{"formula": "P-doped SiGe (F-43m, 7.3×10²⁰ cm⁻³, 3.12% of Ge sites substituted)", "case": "ordered alloy, neutral dopants in a periodic supercell, undoped r2SCAN lattice parameters, without SOC", "xc": "LAK on r²SCAN geometries", "remark": "not checked against measurements", "Fermi level above the conduction band edge [eV]": 0.210}
{"formula": "H-doped InGaZnO4 (R3m, 6.25% of O sites substituted, 3.1×10²¹ cm⁻³)", "case": "crystal with Ga and Zn in separate layers, periodic array of neutral dopants, site beside 1 Ga and 3 Zn, at the undoped r2SCAN lattice, no spin-orbit coupling", "xc": "HSE06 on r²SCAN geometries", "remark": "not checked against measurements; the Fermi level is uncertain", "Fermi level above the conduction band edge [eV]": 1.552}
{"formula": "P42/mnm phase of SnO2 in which molybdenum substitutes for 2.08% of the tin atoms (5.7×10²⁰ dopants per cm³)", "case": "periodically doped with neutral impurities, r2SCAN cell parameters from before doping, excluding SOC", "xc": "r2SCAN", "remark": "not checked against measurements; dopant states pin the Fermi level, so the carrier count is an estimate", "Fermi level above the conduction band edge (undoped host with as many electrons in rigid bands) [eV]": 0.333, "density of states at the Fermi level (undoped host with as many electrons in rigid bands) [per eV per cm³]": 5.1e+20}
{"formula": "P63mc phase of ZnO incorporating 2.6×10²¹ H atoms per cm³ in place of 6.25% of its O atoms", "case": "neutral dopant in a 3m configuration, repeated periodically, cell clamped at the dopant-free r2SCAN lattice, SO coupling ignored", "xc": "TASK on r²SCAN geometries", "remark": "not checked against measurements; another form is close in energy, and other methods may prefer it; the Fermi level is uncertain", "Fermi level above the conduction band edge [eV]": 1.054}